Computed values

- 3-layer MoS2 nanosheet with mirror-symmetric AbA–BcB–AbA stacking, stacking listed bottom to top, anions in uppercase, symmetric dual-gate doping, electronic temperature 300 K, fixed atomic positions: rev-vdW-DF2 (remark: not checked against measurements; rough if the carriers fill a light pocket) Fermi energy minus valence-band-edge energy at a sheet hole density of 3×10¹³ cm⁻² -82 meV, Fermi energy minus valence-band-edge energy at a sheet hole density of 1×10¹³ cm⁻² -16 meV, Fermi energy minus valence-band-edge energy at a sheet hole density of 0.3×10¹³ cm⁻² 26 meV, Fermi level (CBM set to zero) when doped with 0.3×10¹³ electrons per square centimetre -77 meV, Fermi level (CBM set to zero) when doped with 1×10¹³ electrons per square centimetre -45 meV, Fermi level (CBM set to zero) when doped with 3×10¹³ electrons per square centimetre -13 meV